Calculated properties

PBEsol ΔSCF on r2SCAN+rVV10 geometries gives a surface Pd atom (bonded to 9 Pd, and to N and 3 Si of the adsorbate; 0.1 Å below the adsorbate-free surface's top heavy atom) beside reacted trisilylamine (split into H6NSi3 (on Pd) and 3 × H (on Pd)) on bare Pd(111) slab (coverage 0.95 per nm²) (remark: its lab check passed, but had no case like this; other products may be lower) an EB(Pd 3d5/2) (EF = 0, calibrated to one experimental line) of 335.46 eV and a Pd 3d5/2 relative binding energy (substrate line set to zero) of 0.37 eV.